{"formula": "MgGaAlTe4", "sg": "I-4, No. 82", "xc": "derived from HSE06, and from the study of doping limits (r2SCAN+rVV10, against HSE06's band edges)", "doping-limit window width [eV]": 0.84}
{"formula": "Ta2NbB6", "sg": "P-3m1", "xc": "r2SCAN", "shear modulus of elasticity [GPa]": 233, "elastic modulus (E) [GPa]": 550}
{"formula": "BaCuInS3", "sg": "Pna21, No. 33", "case": "(101)-oriented surface", "xc": "r2SCAN+rVV10", "remark": "may be polar", "E_surf [J/m²]": 0.6}
{"formula": "Cd2(CO3)F2", "sg": "Pbcn, No. 60", "xc": "HSE06", "calculated band gap [eV]": 4.1}
{"formula": "Ag3HgAl2", "sg": "P-6m2, No. 187", "xc": "r2SCAN", "formation enthalpy [eV/atom]": 0.0}
{"formula": "Y4Be3O9", "sg": "R3, No. 146", "xc": "r2SCAN", "mass density [g cm⁻³]": 4.76, "E_compound − E_competing phases [meV atom⁻¹]": 162, "cohesive energy per atom [eV/atom]": 6.71}
{"formula": "BaCu2O4", "sg": "Cmmm, No. 65", "xc": "r2SCAN+U", "elongation ratio of the Wulff shape": 1.49, "degree of flatness of the equilibrium particle shape": 1.48, "area fraction of the dominant facet family in the Wulff shape [%]": 76, "mean surface energy of the equilibrium morphology [J/m²]": 0.49, "formation energy at a particle size of 5 nm [eV/atom]": -1.352, "equilibrium morphology sphericity": 0.78}
{"formula": "Na2TaNbSe2S2", "sg": "P-6m2, No. 187", "xc": "HSE06", "formation enthalpy [eV/atom]": -1.2}